First-principles data

TlIn3PAs3 (Amm2) by LDA -> computed bandgap energy 0.00 eV
Sr3MgNb2O9 (strontium magnesium niobate) (P-3m1) by PBE -> a-axis length 5.705 Å, lattice constant c 7.004 Å, D_calc 5.190 g/cm³, mean nearest-neighbor separation 2.145 Å, shortest center-to-vertex distance in the Sr coordination polyhedron 2.840 Å, longest Sr–neighbour distance in the first coordination sphere 2.889 Å [measured: a = 5.638, c = 6.92 Å (hexagonal perovskite, ceramic, 298 K), density 5.378 g/cm³ (hexagonal perovskite, ceramic, X-ray density)]
CoZnO2 (Cm) by MACE-MPA-0 (machine-learned potential) -> bulk modulus B_0 131 GPa
ZrCl4 (zirconium tetrachloride) (P2/c), with the lattice vectors of SnCl4 by GLLB-SC -> computed bandgap energy 5.95 eV